DFT results

| Compound | Space group | Case | Functional | Remark | Result |
|---|---|---|---|---|---|
| clean MgO(100) | - | reaction Mg* + TiF4(g) → [1 Ti in Mg's place, with 2 F adsorbed]* + MgF2(g) at a top Mg atom (originally bonded to 5 O), 1.41 nm² surface cell | rev-vdW-DF2//r2SCAN+rVV10 | not checked against measurements | conversion-step reaction energy (negative = exothermic) 0.97 eV |
| saddle point for the gas-phase IrCl3 + H → IrCl2 + HCl abstraction reaction | - | quartet path | ωB97X-D3(BJ) | - | magnitude of the imaginary vibrational frequency 735 cm⁻¹; length of the extra iridium-hydrogen bond connecting the two reaction partners 1.63 Å; Ir–H Mayer BO (additional inter-reactant bond) 0.63; Hirshfeld charge of the first reactant fragment -0.08 e; net spin population on the first reactant fragment 3.01 |
| gas-phase reaction SiCl3(CH2CH2CH3) + cyclo[NHSiH2NHSiH2] → SiCl2(CH2CH2CH3)(cyclo[NSiH2NHSiH2]) + HCl | - | second reactant: a molecular model of a silazane ring of two Si; surface modeled: silicon nitride | PW6B95-D3(BJ)//ωB97X-D3(BJ) | not checked against measurements; a structure keeps a stray imaginary mode; part of the path wasn't followed, so the barrier may be higher | enthalpic barrier at 298 K from infinitely separated reactants along the singlet reaction path 43.4 kJ mol⁻¹ |
| Si(100)-(2×1), with one Cl on each dimer atom | - | one impact of a neutral 50 eV Ar atom, incident at 75° from the normal, on a line that passes 1.52 Å from Cl 1.9 Å above the top and 0.90 Å from Cl 1.9 Å above the top, slab at 0 K | r2SCAN molecular dynamics | one trajectory, not a mean | total kinetic energy of the atoms remaining at the end of the 430 fs trajectory 3.42 eV; change in potential energy ΔU at the end of the trajectory, t = 430 fs 2.92 eV; energy dissipated by the damping representing the surrounding solid by the end of the 430 fs run 2.53 eV |
| a-Al2SiO5 | - | reaction Si-O + NH3 → Si-NH2 + H-O of one molecule with one Si-O bond, at one 1.6 Å bond selected for low product energy, attacked Si coordinated by 4 O, leaving O by 1 Si and 1 Al, Si–O–Al angle 156° | r2SCAN+rVV10 | not checked against measurements; a learned potential made the glass; other bonds change too; the search is unsure in glasses with a metal | ΔE(free molecule + empty glass → pre-reaction complex) -1.32 eV |
| non-crystalline In-Ga oxide of metal composition In:Ga = 1:1 | - | O atom (bonded to 1 In and 2 Ga; to 3 Ga without the defect; 3.03 Å from the defect) at interstitial H (charge +1; as a hydroxyl; nearest metals Ga at 2.4 Å, In at 2.7 Å, In at 2.8 Å, Ga at 3.1 Å and Ga at 3.3 Å) | r²SCAN | not checked against measurements; a learned potential made the glass; without the cell's charged background, about 0.2 eV higher per unit of positive charge; with the core hole its sign may differ | O 1s binding energy shift without final-state effects, relative to the O average in the defect-free film 0.36 eV; O 1s binding energy shift without final-state effects, relative to the same atom in the absence of the defect 0.51 eV |
| beta-Si3N4 | - | Ti_Si-v_N pair, charge 0, spin 1/2, on the N site with 3 Si at a mean 1.73 Å, about Cs symmetry, nucleus: Si with 3 N at 1.73 to 1.77 Å, 2.66 Å from the atom with the most spin | DD-PBE0 on HSE06 geometries | the isotropic part lacks core polarization | isotropic hyperfine constant a(²⁹Si) -116 MHz; ²⁹Si anisotropic HFCC A_aniso (A∥ = A_iso + 2A_aniso) -11.5 MHz |
| oxidative addition RhCl(CO)(g) + H2O(g) → RhH(OH)Cl(CO)(g) | - | - | transition-state theory with Eckart tunneling on ωB97M-V//ωB97X-D3(BJ) | this method missed its lab check on rates; needs a change of spin, so may be far slower; may be far slower at low pressure | log10 of the singlet-channel reaction efficiency k/k_coll at 100 °C in the high-pressure limit -12.4; log10 of the singlet-channel reaction efficiency k/k_coll at 200 °C in the high-pressure limit -10.6; log10 of the singlet-channel reaction efficiency k/k_coll at 300 °C in the high-pressure limit -9.3; log10 of the singlet-channel reaction efficiency k/k_coll at 400 °C in the high-pressure limit -8.4 |
| silanol-terminated SiO2 (α-cristobalite, (101) face) with 4.9 single ≡Si–OH sites per nm² | - | Si atom (in Cl5Si2; bonded to 2 Cl and Si, and to O of the surface) of the adsorbed product of the step O-H* + Si2Cl6 → O-Si(SiCl3)Cl2* + HCl (SiCl3 = trichlorosilyl), coverage = 0.61/nm2 | PBEsol ΔSCF on r2SCAN+rVV10 geometries | its lab check passed, but had no case like this; the product may have lower forms | Si 2p3/2 BE (vs. E_vac of the adsorbate-free surface, one-point calibration to experiment) 108.49 eV; EB(Si 2p3/2) − EB(substrate Si 2p3/2) 0.09 eV |
| gas-phase reaction Mo(Me-amd)3 → Mo(Me-amd)2 + Me-amd | - | Me-amd: N,N'-dimethylacetamidinato | ωB97M-V//PBE0-D3(BJ) | not checked against measurements | bond dissociation energy at 298 K (as an enthalpy) 343.9 kJ mol⁻¹; reaction Gibbs energy, ΔrG, at T = 298 K and p = 1 bar 291 kJ mol⁻¹; reaction Gibbs energy, ΔrG, at T = 500 K and p = 1 bar 250 kJ mol⁻¹; reaction Gibbs energy, ΔrG, at T = 700 K and p = 1 bar 210 kJ mol⁻¹ |
| gaseous RuH2F⁻ | - | anion of: fluorodihydridoruthenium | ωB97M-V//ωB97X-D3(BJ) | - | spin degeneracy of the electronic ground state 3 |
| a 3-layer stack of WS2 in AbA CaC AbA stacking | - | sites lettered from the bottom, anions in capitals | r2SCAN+rVV10 | not checked against measurements | layer-projected weight of the conduction band minimum (CBM) on layer 2 from the bottom 100 %; layer-projected weight of the conduction band minimum (CBM) on layer 3 from the bottom 0.00 % |
| gas-phase dissociative electron attachment e⁻ + ZnCl(OPh) → ZnCl + OPh⁻ | - | - | PBE0-D3(BJ)//ωB97X-D3(BJ) | not checked against measurements | thermodynamic threshold energy at 0 K 0.58 eV |
| gas-phase dissociative electron attachment e⁻ + BH2(tBu) → BH(tBu)⁻ + H | - | - | PBE0-D3(BJ)//ωB97X-D3(BJ) | not checked against measurements; a ground state's spin is unsure | thermodynamic threshold energy at 0 K 4.20 eV |
| T-phase (P4mm) PbTiO3 (001) layer between two grounded Pt (001) contacts | - | 17 cation-containing layers, TiO2 facing the electrodes, film at -3% equibiaxial strain, face-centred cubic Pt strained into registry with it, atomically abrupt, monodomain | PBEsol with a finer k-mesh on r2SCAN+rVV10 geometries | the same calculation in r2SCAN+rVV10 missed its lab check; includes any change in the interface's bonding | n-type Schottky barrier for P away from the electrode relative to P toward it -0.18 eV |
| the Ir adatom on fcc Ir(311) | - | ideal cut | PBEsol + transition-state theory with r2SCAN vibrations | the same calculation in r2SCAN missed its lab check | log10 of the defect diffusivity perpendicular to [0-11] in cm²/s at 300 °C -17.4; log10[δs Ds (cm³/s)] across [0-11] at T = 100 °C -42.0; log10[δs Ds (cm³/s)] across [0-11] at T = 300 °C -30.5; log10[δs Ds (cm³/s)] across [0-11] at T = 400 °C -27.4 |
| a-InGaZnO (In:Ga:Zn = 2:2:1) | - | Ga atom (bonded to 5 O; to 4 O without the defect; 2.38 Å from the defect) at interstitial H (charge -1; as a hydroxyl; nearest metals Ga at 2.4 Å, In at 2.6 Å, In at 2.7 Å, In at 3.2 Å and In at 3.2 Å) | r²SCAN | such values missed their lab check; a learned potential made the glass; metals trap two of the electrons, and in HSE06 such forms are almost never as stable as charge +1; includes a lasting rearrangement of the glass; the sign means little, as η is near 1 | C_Q (e²qQ/h) of ⁷¹Ga -11.3 MHz; EFG asymmetry parameter η 0.99 |
| cubic Sc2O3 | Ia-3 | Zn_i defect | DD-RSH-CAM | - | d_min(Zn–O), q = +2 2.07 Å; d_min(Zn–O), q = 0 2.03 Å; d_min(Zn–O), q = -1 1.91 Å; d_min(Zn–O), q = -2 1.93 Å |
| a-InGaZnO (In:Ga:Zn = 1:2:1) | - | O atom (neighbours In at 2.05 Å (which has 5 O), In at 2.11 Å (5 O), In at 2.14 Å (4 O); 3.02 Å from the defect) at an O vacancy (charge 0; the missing O was bonded to 1 In and 2 Ga; nearest metals In at 1.6 Å, Ga at 1.7 Å, Ga at 2.9 Å, In at 3.1 Å and Zn at 3.4 Å) | HSE06 on r2SCAN geometries | such values missed their lab check; a learned potential made the glass; includes a lasting rearrangement of the glass | ¹⁷O quadrupole coupling C_Q (eQV_zz/h) 6.35 MHz; EFG asymmetry parameter η 0.44 |
| Fe–Kr pair (neutral atoms, isolated) | - | lowest-energy state found, with respect to the isolated atoms | scalar-relativistic Hartree-Fock | not checked against measurements | interaction energy at a separation of 0.6 Å 866.8 eV; interaction energy at a separation of 0.7 Å 511.8 eV; interaction energy at a separation of 0.8 Å 307.8 eV; interaction energy at a separation of 0.9 Å 188.2 eV; interaction energy at a separation of 1 Å 121.0 eV; interaction energy at a separation of 1.1 Å 79.19 eV |
| alpha-AlF3 (01-12) slab with one surplus AlF3 formula unit on the surface | - | reaction Al* + 3 F* + 2 H(Me2amd)(g) → AlF(Me2amd)2(g) + 2 HF(g) (Me2amd = N,N'-dimethylacetamidinate) at the added Al atom (originally bonded to 5 F), 1.92 nm² surface cell | ωB97M-V//r2SCAN+rVV10 | r2SCAN+rVV10 missed its lab check on which materials etch | overall reaction energy per atom removed 3.53 eV |
| abstraction reaction Zn(C2H5)2 + CH3 → Zn(CH3CH)(C2H5) + CH4 in the gas phase | - | - | transition-state theory with Eckart tunneling on ωB97M-V//ωB97X-D3(BJ) | - | decadic logarithm of the reaction rate constant in cm³ per molecule per second at 100 °C in the high-pressure limit -18.1; decadic logarithm of the reaction rate constant in cm³ per molecule per second at 200 °C in the high-pressure limit -17.1; decadic logarithm of the reaction rate constant in cm³ per molecule per second at 300 °C in the high-pressure limit -16.4; decadic logarithm of the reaction rate constant in cm³ per molecule per second at 400 °C in the high-pressure limit -15.8 |
| D019 Mg0.25Cd0.75 | - | structure optimized with r2SCAN | GGA-PBEsol | - | areal ballistic conductance for transport normal to the (0001) plane 0.639 ×10¹⁵ S/m²; areal ballistic conductance for transport normal to the (10-10) plane 0.622 ×10¹⁵ S/m²; areal ballistic conductance for transport normal to the (11-20) plane 0.634 ×10¹⁵ S/m²; areal ballistic conductance for transport normal to the (10-11) plane 0.652 ×10¹⁵ S/m² |
| Ta–W pair (neutral atoms, isolated) | - | lowest electronic state found, unrestricted calculation | scalar-relativistic r2SCAN | spin-contaminated, so the true ground state's may differ | 2M_S at R = 0.45 Å 1; 2M_S at R = 0.5 Å 1; 2M_S at R = 2 Å 1 |
| rutile-structured TiO2 | - | (001) film strained 25% of the way to the lattice of SnO2, space group I212121, the ideal rutile cell's axes a ≤ b | GGA-PBEsol | the same calculation in PBEsol on the r2SCAN+rVV10 structure missed its lab check; its symmetry isn't settled | optical dielectric constant along the a axis 7.03; ε∞ along b 7.03; optical-frequency dielectric constant for E ∥ c 8.71 |
| electron-impact ion-pair formation from gas-phase BH(OH) yielding BH⁺ and OH⁻ | - | - | ωB97M-V//ωB97X-D3(BJ) | not checked against measurements | thermodynamic threshold energy at 0 K 13.56 eV |
| clean GaAs(001)-c(4×4)β | - | reaction Zn(CH3)2(g) → ZnCH3* + CH3* (dissociative adsorption) at the two atoms of one dimer (bare As and bare As), the dimer is the middle one of its block, 1.28 nm² cell | transition-state theory on HSE06-D3(BJ)//r2SCAN+rVV10 | r2SCAN+rVV10 missed its lab check on barriers; other bonds change too | log10(rate/s⁻¹) per free site from the gas at 1 Torr, 400 °C -3.5; log10(rate/s⁻¹) per free site from the gas at 1 Torr, 550 °C -2.5; log10(rate/s⁻¹) per free site from the gas at 1 Torr, 700 °C -1.7; log10 of the rate constant in s⁻¹ from the adsorbed state at 400 °C 3.2; log10 of the rate constant in s⁻¹ from the adsorbed state at 550 °C 5.0; log10 of the rate constant in s⁻¹ from the adsorbed state at 700 °C 6.2 |
| low-density a-InGaZnO4 (ρ = 5.53 g/cm³) | - | O atom (bonded to 1 In and 2 Zn; 3.50 Å from the defect) at an O vacancy holding one H (charge -1; as H on metal; the missing O was bonded to 2 In and 1 Ga; nearest metals In at 1.4 Å, In at 2.1 Å, Ga at 2.7 Å, Ga at 3.2 Å and Zn at 3.2 Å) | HSE06 on r2SCAN geometries | such values missed their lab check; a learned potential made the glass; it may ionize in a larger cell; metals trap two of the electrons, and in HSE06 such forms are almost never as stable as charge +1 | ¹⁷O quadrupole coupling C_Q (eQV_zz/h) 4.60 MHz |
| the reaction CH3CH* → CH2CH* + H* on Si-terminated hexagonal MoSi2(10-11) | - | - | harmonic transition-state theory on r2SCAN+rVV10//rev-vdW-DF2 | the same calculation in rev-vdW-DF2 missed its lab check on barriers | log₁₀ of the forward rate constant kf (s⁻¹) at 200 °C 4.6; log₁₀ of the forward rate constant kf (s⁻¹) at 300 °C 6.0; log₁₀ of the forward rate constant kf (s⁻¹) at 400 °C 7.0; lg(k_rev/s⁻¹) at 300 °C, site-normalised, unit coverages 5.8 |
| pristine W(110) | - | trimethoxy(phenyl)silane adsorbed, 1.13 nm² supercell | transition-state theory on rev-vdW-DF2//r2SCAN+rVV10 | this method missed its lab check on desorption; crowded by its periodic images | Ea(molecular desorption, 250 °C) in the Arrhenius rate law 4.08 eV; base-10 logarithm of the rate constant for desorption of the intact molecule in s⁻¹ at 150 °C -26.7; base-10 logarithm of the rate constant for desorption of the intact molecule in s⁻¹ at 250 °C -17.4; base-10 logarithm of the rate constant for desorption of the intact molecule in s⁻¹ at 350 °C -11.1; base-10 logarithm of the rate constant for desorption of the intact molecule in s⁻¹ at 450 °C -6.6 |
| rock salt AlN with Ti on 4.17% of the cation sites and C on 4.17% of the anion sites | - | stress-free, one quasi-random Al46Ti2C2N46 cell | HSE06 on r2SCAN+rVV10 geometries | not checked against measurements | valence band edge relative to the wurtzite VBM, with levels aligned at the anions 0.85 eV; CBM offset from the wurtzite phase with alignment at the anions -0.71 eV |
| gaseous PH2(OH) | - | name: hydroxyphosphine | ωB97X-D3(BJ) | - | q_Hirshfeld(P) 0.12 e; Hirshfeld atomic charge of each terminal H bound to the P centre -0.01 e; net Hirshfeld charge of the hydroxide ligand -0.10 e |